fcc Pb: theory against experiment

Lattice constant a: calculated: vdW-DF3-opt2 4.986 Å; PBE0 4.979 Å; revPBE+D3 4.937 Å; SCAN 4.969 Å; DFT (PBE) 5.041 Å; AM05 4.945 Å; BEEF-vdW 5.105 Å; optB86b-vdW 4.979 Å; HSE06 hybrid DFT 4.979 Å; DFT-LDA 4.882 Å; DFT (PBEsol) 4.935 Å; optB88-vdW 5.024 Å; r2SCAN meta-GGA 4.995 Å; r2SCAN+rVV10 4.958 Å | experiment: 4.949 Å (fcc)